Computed values

Q: What does CCSD(T)//ωB97X-D3(BJ) give for the gas-phase dissociative electron attachment e⁻ + Mo(NtBu)(OH) → Mo(OH) + NtBu⁻ (remark: not checked against measurements; some of this molecule's thresholds have a large triples correction)?
A: The thermochemical reaction threshold ΔE(0 K) is 4.87 eV.

Q: What does r2SCAN-D4//ωB97X-D3(BJ) give for the gas-phase dissociative electron attachment e⁻ + Mn(SiH3)(CO)4 → Mn(CO)4 + SiH3⁻ (remark: not checked against measurements; a ground state's spin is unsure)?
A: The thermochemical reaction threshold ΔE(0 K) is 1.16 eV.